## Ru(cyclo[CH2CHCHCHCHCH])(CO)3/Ru(10-11)
rev-vdW-DF2 results
remark: an adsorbate's ring lies on the surface, and has nearly left its metal; some starts fell apart, so it may be short-lived
work function shift on adsorption at 1 adsorbate per 1.59 nm²: -0.27 eV